ωB97M-V//ωB97X-D3(BJ) run on the gas-phase dissociative ionization e⁻ + SiCl(SH) → SiCl⁺ + SH + 2 e⁻ (remark: not checked against measurements) finished: thermochemical threshold Eth(0 K) = 10.83 eV
CCSD(T)//ωB97X-D3(BJ) run on the gas-phase dissociative ionization e⁻ + RuO3F → RuO2F + O⁺ + 2 e⁻ (remark: not checked against measurements; some of this molecule's thresholds have a large triples correction) finished: thermochemical threshold Eth(0 K) = 16.72 eV
CCSD(T)//ωB97X-D3(BJ) run on dissociative ionization of gaseous GaCl(AsH3) by electron impact to give GaCl + AsH3⁺ + 2 e⁻ (remark: not checked against measurements) finished: thermochemical threshold Eth(0 K) = 9.77 eV
r2SCAN-D4//ωB97X-D3(BJ) run on gas-phase dissociative electron attachment e⁻ + SeCl(NHMe) → Se(NHMe)⁻ + Cl (remark: not checked against measurements) finished: thermochemical threshold Eth(0 K) = 1.32 eV
B2GP-PLYP-D3(BJ)//ωB97X-D3(BJ) run on gas-phase dissociative ionization e⁻ + Sb(NMe2) → Sb + NMe2⁺ + 2 e⁻ (remark: not checked against measurements; a ground state's spin is unsure; the ion is taken intact, though it has a lower isomer) finished: thermochemical threshold Eth(0 K) = 10.71 eV
B2GP-PLYP-D3(BJ)//ωB97X-D3(BJ) run on formation of F⁻ and neutral SiF3(thf) by DEA to SiF4(thf) in the gas phase, thf: tetrahydrofuran (remark: not checked against measurements) finished: thermochemical threshold Eth(0 K) = 3.46 eV
r2SCAN-D4//ωB97X-D3(BJ) run on ionizing collision of an electron with a free AlCl2(OSiH3) molecule producing AlCl(OSiH3) + Cl⁺ + 2e (remark: not checked against measurements) finished: thermochemical threshold Eth(0 K) = 17.95 eV
ωB97M-V//ωB97X-D3(BJ) run on dissociative ionization of gas-phase InH(NH2)2 by electron impact to give In(NH2)2⁺ + H + 2e⁻ (remark: not checked against measurements) finished: thermochemical threshold Eth(0 K) = 9.71 eV
ωB97M-V//ωB97X-D3(BJ) run on reaction CClI2(g) + e⁻ → CClI(g) + I⁻(g) (remark: not checked against measurements) finished: thermochemical threshold Eth(0 K) = -1.21 eV
ωB97M-V//ωB97X-D3(BJ) run on dissociative ionization of gas-phase PdOBr by electron impact to give PdBr⁺ + O + 2e⁻ (remark: not checked against measurements; unsure, as CCSD(T) disagrees) finished: thermochemical threshold Eth(0 K) = 11.41 eV
CCSD(T)//ωB97X-D3(BJ) run on dissociative ionization of gas-phase SiF3Br by electron impact to give SiF3⁺ + Br + 2e⁻ (remark: not checked against measurements) finished: thermochemical threshold Eth(0 K) = 13.32 eV
ωB97M-V//ωB97X-D3(BJ) run on gas-phase dissociative ionization e⁻ + Sn(NHMe)(NEtMe) → Sn(NHMe) + NEtMe⁺ (rearranged) + 2 e⁻ (remark: not checked against measurements) finished: thermochemical threshold Eth(0 K) = 7.79 eV